Simulation summary

When Zr on the Sc site (ZrSc) in potassium scandium fluoride KSc2F7 in #65 is calculated with r2SCAN with HSE06 band edges, the charge-state transition level (+1/0) referenced to the VBM is 7.17 eV and the charge-state transition level (+1/0) under the CBM is 1.17 eV. We ran r²SCAN on the (0001) surface plane of Ti-Ir-Pt-In compound Ti3IrPtIn3 in #174 (terminated by a half layer of Ti, with IrPtIn3 beneath) and found that its sphere-integrated magnetic moment of the topmost titanium atoms is 0.81 Bohr magnetons. We ran r2SCAN with HSE06 band edges on a Sn-on-Al antisite (SnAl) in calcium aluminum tin oxide Ca2Al2Sn2O9 in #60 (in the growth limit that most favours this defect) (remark: further charges may be stable) and found that its defect formation energy at the valence band maximum (q = +1) is -1.93 eV and its defect formation energy at the valence band maximum (q = -1) is 6.96 eV. When the (110) surface plane of gallium telluride Ga2Te5 in #87 (terminated by a half layer of Te, with Te and Te beneath) is calculated with r2SCAN+rVV10, the occupied surface-state energy referenced to the valence band top is 0.14 eV and the mean in-plane tensile surface stress is 0.0 N/m.